DFT results

With mBEEF, we obtain for monoclinic Be<sub>4</sub>KLi<sub>2</sub>NaP<sub>3</sub>Sb (Cm) (remark: doubtful: it includes the strain energy of another functional's geometry) an enthalpy of formation of -0.48 eV/atom.